At the DFT-r2SCAN level, an H atom (neighbours Ga at 1.58 Å (which has 3 O); nearest O at 2.64 and 2.71 Å) at an O vacancy holding one H (charge -1; as H on metal; the missing O was bonded to 2 In and 2 Ga; nearest metals Ga at 2.1 Å, In at 2.4 Å, Ga at 2.4 Å, In at 2.8 Å and In at 3.2 Å) in amorphous InGaZnO4 (cooled at 270 K/ps) (remark: such values missed their lab check, which had only other elements; a learned potential made the glass; it may ionize in a larger cell; metals trap two of the electrons, and in HSE06 such forms are almost never as stable as charge +1; includes a lasting rearrangement of the glass) shows a ²H NMR quadrupolar coupling parameter C_Q of 0.069 MHz and an asymmetry parameter η of the electric field gradient tensor of 0.09.
According to HSE06 on r2SCAN geometries, an H atom (neighbours In at 1.91 Å (which has 5 O), In at 2.14 Å (5 O), In at 2.41 Å (5 O); nearest O at 2.61 and 2.79 Å) at an O vacancy holding two H (charge 0; as two H on metals; the missing O was bonded to 3 In and 1 Zn; nearest metals In at 2.0 Å, In at 2.2 Å, In at 2.3 Å, Zn at 3.1 Å and Ga at 3.6 Å) in amorphous In-Ga-Zn-O (In:Ga:Zn = 2:1:1) (remark: such values missed their lab check, which had only other elements; a learned potential made the glass) has a ²H NMR quadrupolar coupling parameter C_Q of 0.027 MHz and an asymmetry parameter η of the electric field gradient tensor of 0.78.
At the LAK on r2SCAN geometries level, an H atom (of a hydroxyl; nearest O at 0.994 and 1.76 Å; its O has Zn at 1.93 Å (which has 4 O), Zn at 2.20 Å (4 O), In at 2.37 Å (3 O)) at interstitial H (charge -1; as a hydroxyl; nearest metals Zn at 2.5 Å, Zn at 2.5 Å, In at 2.6 Å, In at 2.9 Å and In at 3.0 Å) in amorphous In-Ga-Zn-O (In:Ga:Zn = 4:2:3) (remark: such values missed their lab check, which had only other elements; a learned potential made the glass; it may ionize in a larger cell; metals trap two of the electrons, and in HSE06 such forms are almost never as stable as charge +1) shows a ²H NMR quadrupolar coupling parameter C_Q of 0.207 MHz and an asymmetry parameter η of the electric field gradient tensor of 0.04.
At the LAK on r2SCAN geometries level, an H atom (of a hydroxyl; nearest O at 0.967 and 2.48 Å; its O has Zn at 1.91 Å (which has 5 O), Ga at 2.02 Å (5 O)) at interstitial H (charge -1; as a hydroxyl; nearest metals Zn at 2.3 Å, Ga at 2.4 Å, Zn at 2.9 Å, In at 2.9 Å and Ga at 3.0 Å) in amorphous In-Ga-Zn-O (In:Ga:Zn = 1:2:1) (remark: such values missed their lab check, which had only other elements; a learned potential made the glass; metals trap two of the electrons, and in HSE06 such forms are almost never as stable as charge +1; includes a lasting rearrangement of the glass) shows a ²H NMR quadrupolar coupling parameter C_Q of 0.303 MHz and an asymmetry parameter η of the electric field gradient tensor of 0.07.